1. hexagonal ordered Mg0.5Zn0.5 [P-6m2, No. 187]: DFT (PBE) formation energy -0.01 eV/atom [experiment: MgZn (phase not stated): formation enthalpy = -4 kcal/mol (298 K)]
2. cubic calcium pyroniobate (Ca2Nb2O7) [Fd-3m, No. 227], +1% biaxial strain in the (110) plane: MACE-MPA-0+D3(BJ) (machine-learned potential) energy relative to the unstrained cell 2.383 meV/atom, mean in-plane stress, positive in tension 2.845 GPa
3. ordered GeS0.5Se0.5, free-standing 2D crystal, +4% biaxial strain in its plane: SevenNet-l3i5 (machine-learned potential) energy relative to the unstrained cell 14.10 meV/atom, mean in-plane stress, positive in tension 1.238 N/m
4. cubic HfTaW4 [F-43m, No. 216]: DFT (r2SCAN) (remark: doubtful: it includes the strain energy of another functional's geometry) formation energy -0.07 eV/atom